Calculated properties

| compound | space group | system | theory | remark | result |
|---|---|---|---|---|---|
| NiRh₂O₄ (nickel rhodium oxide) | I4₁/amd | As on the O site (AsO), 1 in every 16 substituted | PBEsol | - | average DOS within approximately ±0.4 eV of the Fermi level 0.641 states/eV per atom; spin polarization ratio near the Fermi energy -39.18 %; total spin magnetic moment of the cell 6.821 μB; highest spin moment of any atom 1.316 μB |
| Au₂Ag intermetallic | I4₁/amd | neutral Au-site vacancy (VAu) (next to 6 Ag and 6 Au), 24-atom simulation cell | r2SCAN | - | average DOS within approximately ±0.4 eV of the Fermi level 0.300 states/eV per atom |
| Zr5Pb3Te | P63/mcm | - | PBEsol | - | average DOS within approximately ±0.4 eV of the Fermi level 0.509 states/eV per atom |
| Na₂TcI₆ (sodium technetium iodide) | R3̄ | Se on the I site (SeI), 1 in every 24 substituted | HSE06 | doubtful: the cells may be in different spin or electronic states, so their differences needn't come from the stated change | average DOS within approximately ±0.4 eV of the Fermi level 0.389 states/eV per atom |
| YNiP | P63/mmc | - | LDA | - | average DOS within approximately ±0.4 eV of the Fermi level 0.490 states/eV per atom |
| Sr3Si5 | P31m | neutral H interstitial, 24-atom cell | LDA | - | average DOS within approximately ±0.4 eV of the Fermi level 0.328 states/eV per atom |
| HfNi₂Si₂ (hafnium nickel silicide) | I4/mmm | Mo on the Ni site (MoNi), 1 in every 10 substituted | r2SCAN | - | average DOS within approximately ±0.4 eV of the Fermi level 0.521 states/eV per atom |
| Mo3 Se7 Te1 V1 | Cm | I on the Se site (I_Se) (site 3 of 5), 1 in every 28 substituted | HSE12 | - | average DOS within approximately ±0.4 eV of the Fermi level 0.249 states/eV per atom |